First-principles data

Crystal, Method, Work of separation [J/m²], Shortest distance across [Å], Contact potential [eV]
HoMg(100) (Pm-3m) with an indium(110) (I4/mmm) overlayer, r²SCAN+rVV10, 2.35, 3.04, 1.05